DFT results

With r2SCAN with independent particles and HSE06's gap, where absorption reaches 1 per μm, we obtain for Sr5Ru3H16 (space group R3m) (gap: HSE06, wavelength: 589, thickness: 500) (remark: 0.35 eV above the gap) a photon energy at which absorption reaches 1 per μm of 2.90 eV.